DFT results

Compound, System, Theory, Remark, Enthalpy at 298 K with respect to the infinitely separated reactants [kJ mol⁻¹]
"reaction intermediate of MoO2F2 + BH3 → MoH(O)2F + BH2F (ligand exchange, gas phase)", "singlet, with both the old and the new bonds", PBE0-D3(BJ)//ωB97X-D3(BJ), not checked against measurements, -66.7
pre-reaction complex of the gas-phase protolysis TaF5 + (CH3)2NNH2 → Ta(CH3N(CH3)NH)F4 + HF, singlet, ωB97M-V//ωB97X-D3(BJ), not checked against measurements, -143.6
gas-phase RhCl(CO)2···SiH2I2 adduct formed prior to ligand exchange to RhI(CO)2 and SiH2ClI, singlet, PW6B95-D3(BJ)//ωB97X-D3(BJ), not checked against measurements, -91.3
reactant complex of the gas-phase ligand exchange Ir(EtCp)(chd) + AlH3 → IrH(chd) + AlH2(EtCp), "singlet; chd: 1,3-cyclohexadiene", r2SCAN-D4//ωB97X-D3(BJ), not checked against measurements, -52.9
product complex for the gas-phase ligand-exchange reaction RuOF4 + Al(CH3)3 → RuO(CH3)F3 + Al(CH3)2F, singlet, PW6B95-D3(BJ)//ωB97X-D3(BJ), not checked against measurements, -338.3
the reactant complex of the gas-phase reaction Al(CH3CH(CH3)O)(CH3)2 + Si(OH)(NH2)3 → Al(CH3CH(CH3)O)(OSi(NH2)3)(CH3) + CH4, singlet; second reactant: a molecular model of a silanol on nitride; surface modeled: silicon nitride, ωB97M-V//ωB97X-D3(BJ), not checked against measurements, -129.6
intermediate of the gas-phase silylation Pt(MeCp)(CH3)3 + SiH2Cl2 → Pt(SiHCl2)(MeCp)(CH3)2 + CH4, "singlet, whose only reacting bonds are the old Pt-C and the new Pt-Si", r2SCAN-D4//ωB97X-D3(BJ), not checked against measurements, 76.1
reactant complex of the gas-phase reaction CoCp(CO) + Si(NH2)4 → CoH(NHSi(NH2)3)Cp(CO), triplet; second reactant: a molecular model of an amino group; surface modeled: silicon nitride, PW6B95-D3(BJ)//ωB97X-D3(BJ), not checked against measurements, -57.7